## LaZn₂PN₄ (I-42m)
Boltzmann equation in the hybrid HSE06 results
relative coherence contribution to the lattice thermal conductivity at 300 K (HSE06): 2.00 %
κL anisotropy (max/min) at 300 K from the HSE06 phonon BTE: 1.49
lowest directional lattice thermal conductivity at 300 K from the Boltzmann transport equation with HSE06: 6.71 W m⁻¹ K⁻¹
average frequency-normalised phonon broadening at 300 K at the HSE06 level: 1.6 %
average κL at 300 K (HSE06, BTE): 8.90 W m⁻¹ K⁻¹